Calculated properties

Q: What does DFT-r2SCAN give for interstitial F in a TiN(001)/a-HfO2/TiN(001) stack (2.2 Å inside the electrode from interface 1, 8.6×10¹³ per cm²) (remark: one site in one model; the defect moves or rebonds away from this site; only metastable here; not checked against measurements)?
A: The ΔEf at the gate-electrode Fermi level, F2 molecules as reference is 1.64 eV.